Simulation summary

RPBE-D3//r2SCAN+rVV10 predicts that SiMe3(OMe) adsorbed on Si(100)-(2×1), with one OH and one H on each dimer, and every OH on the same side of the row (coverage 0.85 per nm², intact) (remark: not checked against measurements) has an E$_{ad}$ (negative values indicate attraction to the surface) of -0.66 eV.
r2SCAN+rVV10 predicts that HF adsorbed on single-layer WSe$_2$ without a substrate (adsorbed as the whole molecule, 0.66 per square nanometre) (remark: not checked against measurements) has an E$_{ad}$ (negative values indicate attraction to the surface) of -0.16 eV.
RPBE//rev-vdW-DF2 predicts that Mo(111) with adsorbed BHCl$_2$ (remark: the same calculation in rev-vdW-DF2 missed its lab check) has an adsorption energy, with more negative values meaning stronger binding of -1.64 eV and a formation energy (gas-phase references: HCl, BH$_3$, H$_2$) of -3.25 eV.
r2SCAN+rVV10 predicts that Zr(NEtMe)4 adsorbed on TiN(111), with a full layer of O in the places of the next N, and H on one O in three (adsorbed as the whole molecule, 0.62 per square nanometre) (remark: not checked against measurements; an idealized termination; at best metastable, as a reacted form is lower in r2SCAN+rVV10) has an E$_{ad}$ (negative values indicate attraction to the surface) of -1.15 eV.
RPA@PBEsol//r2SCAN+rVV10 gives EtOH adsorbed on bare monoclinic HfO2(001) (adsorbed as the whole molecule, 0.95 per square nanometre) (remark: not checked against measurements; the surface is metastable, as it has a lower form; at best metastable, as a reacted form is lower in r2SCAN+rVV10) an E$_{ad}$ (negative values indicate attraction to the surface) of -1.70 eV.
ωB97M-V//r2SCAN+rVV10 predicts that H$_2$O on amorphous SiO$_2$ carrying OSiMe3 and OH at 2.1 and 2.1 per nm², respectively (adsorbed as the whole molecule, 0.69 per square nanometre) (remark: not checked against measurements; distant slab atoms move, so it may depend on the cell's size; one small patch, and a learned potential made the glass; the surface is metastable, as it has a lower form) has an E$_{ad}$ (negative values indicate attraction to the surface) of -0.60 eV.
optB88-vdW predicts that C2H4 adsorbed on bare C54-TiSi2(001) (coverage 0.64 per nm², intact) (remark: not checked against measurements; the thin slab distorts; the surface is metastable, as it has a lower form) has an E$_{ad}$ (negative values indicate attraction to the surface) of -1.46 eV.
RPBE-D3//r2SCAN+rVV10 predicts that N$_2$O adsorbed on the fluorinated wurtzite ZnO(10$\bar{1}$0) surface with a surface F density of 11.9 nm⁻² (adsorbed as the whole molecule, 0.75 per square nanometre) (remark: not checked against measurements; the surface is metastable, as it has a lower form) has an E$_{ad}$ (negative values indicate attraction to the surface) of -0.19 eV.
r2SCAN+rVV10 predicts that NH$_2$ precursor or reactant on a fluorinated α-Al$_2$O$_3$(0001) surface with 15.3 bridging fluorine atoms per nm² (adsorbed as the whole molecule, 0.73 per square nanometre) (remark: not checked against measurements) has an E$_{ad}$ (negative values indicate attraction to the surface) of -0.14 eV.
optB88-vdW//rev-vdW-DF2 gives SiH$_3$OC(CF$_3$)(CHC(CF$_3$)(O)) adsorbed on the Cu(111) surface (remark: the same calculation in rev-vdW-DF2 missed its lab check) an adsorption energy, with more negative values meaning stronger binding of -0.95 eV and a ΔE$_{form}$ against gas-phase H$_2$O, CH$_4$, SiH$_4$, HF and H$_2$ of 8.27 eV.
rev-vdW-DF2 predicts that Ti(NMe2)4 adsorbed on bare Ir(111) (adsorbed as the whole molecule, 0.98 per square nanometre) (remark: the same calculation in r2SCAN+rVV10 missed its lab check) has an E$_{ad}$ (negative values indicate attraction to the surface) of -2.96 eV.
ωB97M-V//r2SCAN+rVV10 gives atomic O adsorbed on GaN(0001), with H on three in four of the top Ga atoms (surface concentration 0.95E14 cm-2) (remark: not checked against measurements; the slab has an unscreened polarization field; at best metastable, as a reacted form is lower in r2SCAN+rVV10; a bond of the surface opens) an E$_{ad}$ (negative values indicate attraction to the surface) of -1.95 eV and an adsorption energy per half O$_2$ molecule consumed, free O$_2$ as reference of 0.72 eV.
vdW-DF2 predicts that HfBr4 adsorbed on bare Ru(0001) (coverage 0.99 per nm², intact) (remark: the same calculation in r2SCAN+rVV10 missed its lab check) has an E$_{ad}$ (negative values indicate attraction to the surface) of -1.64 eV.
RPBE-D3//r2SCAN+rVV10 gives CH2 adsorbed on bare anatase TiO2(101) (coverage 0.86 per nm², intact) (remark: not checked against measurements) an E$_{ad}$ (negative values indicate attraction to the surface) of -2.91 eV.
r2SCAN+rVV10 gives N$_2$-adsorbed hydroxylated m-ZrO$_2$ ($\bar{1}$11) surface, 4.5 bridging OH groups/nm² (adsorbed as the whole molecule, 0.75 per square nanometre) (remark: not checked against measurements) an E$_{ad}$ (negative values indicate attraction to the surface) of -0.34 eV.
RPBE-D3//r2SCAN+rVV10 predicts that benzaldehyde adsorbed on β-Si3N4(0001) with 6.0 F and 6.0 NH per nm² (adsorbed as the whole molecule, 0.67 per square nanometre) (remark: not checked against measurements) has an E$_{ad}$ (negative values indicate attraction to the surface) of -0.55 eV.
optB88-vdW//rev-vdW-DF2 gives PH$_3$(ads) on CoAl(110) with Al/Co termination (remark: the same calculation in rev-vdW-DF2 missed its lab check) an adsorption energy, with more negative values meaning stronger binding of -1.62 eV.
r2SCAN+rVV10//rev-vdW-DF2 gives CHCCCH on the silicon-terminated IrSi(011) surface, Miller index referred to axes b < a < c (remark: the same calculation in rev-vdW-DF2 missed its lab check) an adsorption energy, with more negative values meaning stronger binding of -3.50 eV and a formation energy (reference species: CH$_4$(g), H$_2$(g)) of 6.23 eV.
rev-vdW-DF2 gives HI/NiSi(010), clean surface, Pnma setting (b shortest) (adsorbed as the whole molecule, 0.89 per square nanometre) (remark: not checked against measurements; the thin slab distorts; at best metastable, as a reacted form is lower in r2SCAN+rVV10) an E$_{ad}$ (negative values indicate attraction to the surface) of -0.53 eV.
RPA+rSE@PBEsol//r2SCAN+rVV10 gives HCl* on rutile SnO$_2$(110) fluorinated with 4.7 on-top and 4.7 bridging F per nm² (adsorbed as the whole molecule, 0.78 per square nanometre) (remark: not checked against measurements; probably bound too strongly, as single excitations are large; depends on the slab's thickness) an E$_{ad}$ (negative values indicate attraction to the surface) of -0.35 eV.
rev-vdW-DF2//r2SCAN+rVV10 predicts that atomic F adsorbed on hydroxylated β-Ga2O3(010), with 5.8 terminal OH and 5.8 bridging OH per nm² (surface concentration 0.73E14 cm-2) (remark: not checked against measurements; a bond of the surface opens) has an E$_{ad}$ (negative values indicate attraction to the surface) of -2.42 eV and an adsorption energy per half F$_2$ molecule consumed, free F$_2$ as reference of -1.24 eV.
optB88-vdW//rev-vdW-DF2 gives CH$_4$/Al$_3$Ta(110) (Al-terminated) (remark: the same calculation in rev-vdW-DF2 missed its lab check) an adsorption energy, with more negative values meaning stronger binding of -0.17 eV.
RPBE-D3//r2SCAN+rVV10 predicts that BH$_3$ on Si$_{0.5}$Ge$_{0.5}$(100)-(2×1):H, one H on every dimer atom (adsorbed as the whole molecule, 0.82 per square nanometre) (remark: not checked against measurements; one random arrangement of the alloy; counts from the monomer, though the vapour can be largely dimers) has an E$_{ad}$ (negative values indicate attraction to the surface) of -0.81 eV.
rev-vdW-DF2 predicts that OH on an otherwise clean Ta(110) surface (adsorbed as the whole molecule, 0.81 per square nanometre) (remark: the same calculation in r2SCAN+rVV10 missed its lab check; at best metastable, as a reacted form is lower in r2SCAN+rVV10) has an E$_{ad}$ (negative values indicate attraction to the surface) of -5.14 eV.
rev-vdW-DF2 predicts that SiCl$_4$ on an otherwise clean Al(111) surface (adsorbed as the whole molecule, 0.91 per square nanometre) (remark: the same calculation in r2SCAN+rVV10 missed its lab check; at best metastable, as a reacted form is lower in r2SCAN+rVV10) has an E$_{ad}$ (negative values indicate attraction to the surface) of -0.38 eV.
RPBE//rev-vdW-DF2 predicts that Co(CO)3(NO) adsorbed on Si-terminated CoSi2(111) precovered with 2.7 O per nm² (1.12 nm² cell) (remark: the same calculation in rev-vdW-DF2 missed its lab check on clean surfaces; the surface itself rearranges) has an adsorption energy, with more negative values meaning stronger binding of 0.24 eV and an adsorption energy relative to that on the clean surface (positive = destabilized) of 0.03 eV.
rev-vdW-DF2 gives aniline inhibitor adsorbed on uncovered Ti(0001) (adsorbed as the whole molecule, 0.84 per square nanometre) (remark: the same calculation in r2SCAN+rVV10 missed its lab check; the program warned about an electronic state) an E$_{ad}$ (negative values indicate attraction to the surface) of -4.15 eV.
rev-vdW-DF2 predicts that Rh(111) with adsorbed ZnF$_2$ (remark: this method missed its lab check; some starts fell apart, so it may be short-lived) has an adsorption energy, with more negative values meaning stronger binding of -1.30 eV and a formation energy with Zn(s), HF(g) and H$_2$(g) as reference states of -0.88 eV.
r2SCAN+rVV10//rev-vdW-DF2 gives AlFI$_2$(ads) on IrAl(110) with Al/Ir termination (remark: the same calculation in rev-vdW-DF2 missed its lab check; some starts fell apart, so it may be short-lived) an adsorption energy, with more negative values meaning stronger binding of -3.53 eV and an E$_f$ (vs. Al(s), HF(g), HI(g), H$_2$(g)) of -6.68 eV.
HSE06-D3//r2SCAN+rVV10 gives HCl on hydroxylated bixbyite In$_2$O$_3$(111) with 3.4 bridging OH per nm² (adsorbed as the whole molecule, 0.56 per square nanometre) (remark: not checked against measurements; at best metastable, as a reacted form is lower in r2SCAN+rVV10) an E$_{ad}$ (negative values indicate attraction to the surface) of -0.27 eV.
rev-vdW-DF2//r2SCAN+rVV10 predicts that MoOCl$_4$ adsorbed on an amorphous Si$_2$N$_2$O surface terminated with 1.7 NH$_2$, 3.4 OH and 3.4 NH groups per nm² (adsorbed as the whole molecule, 0.85 per square nanometre) (remark: not checked against measurements; the gap nearly closes, so it's sensitive to the cell and method; one small patch, and a learned potential made the glass; the surface is metastable, as it has a lower form) has an E$_{ad}$ (negative values indicate attraction to the surface) of -0.97 eV.
HSE06-D3//r2SCAN+rVV10 gives AlMe3 adsorbed on bare tetragonal SrTiO3(001), SrO-ended (adsorbed as the whole molecule, 0.83 per square nanometre) (remark: not checked against measurements; the real surface's reconstruction is left out; counts from the monomer, though the vapour can be largely dimers) an E$_{ad}$ (negative values indicate attraction to the surface) of -3.42 eV.